Calculated properties

| Crystal | Theory | Interface energy [J/m²] |
|---|---|---|
| gadolinium monosilicide contact to InAlP$_2$(001) | r²SCAN | -0.43 |
| tungsten contact to aluminum antimonide (110) | r²SCAN | 1.69 |